Calculated properties

| crystal | space group | lab value | theory | remark | formation enthalpy [eV atom⁻¹] |
|---|---|---|---|---|---|
| rock-salt NaBr | Fm-3m | formation enthalpy = -361.95 kJ/mol, or -1.8757 eV/atom (298 K) | PET-MAD-S 1.6 (machine-learned potential) | - | -1.90 |
| hexagonal CInScZr | P-6m2 | - | LDA | doubtful: it includes the strain energy of another functional's geometry | -0.70 |
| ZnGeO2 | Cm | - | rev-vdW-DF2 | - | -1.28 |
| hexagonal As2InPZn3 | P-6m2 | - | PET-OMat-S (machine-learned potential) | - | -0.08 |
| NdCr4B | P6/mmm | - | PBE | - | 0.21 |
| hexagonal BBaF2O3Sc | P-62c | - | PBEsol | - | -3.34 |
| trigonal B3Ga3N4P2 | P3m1 | - | rev-vdW-DF2 | - | 0.15 |
| rhombohedral GeO6SnZn2 | R3 | - | SevenNet-l3i5 (machine-learned potential) | - | -1.50 |
| orthorhombic InNbO4 | Cmmm | - | PBEsol | - | -2.30 |
| hexagonal MoS4Sn | P-6m2 | - | LDA | - | -0.54 |
| orthorhombic As3Co3Tm | Pnma | - | PBE | - | -0.47 |
| hexagonal CoMoRe6 | P-6m2 | - | PBE | doubtful: it includes the strain energy of another functional's geometry | 0.08 |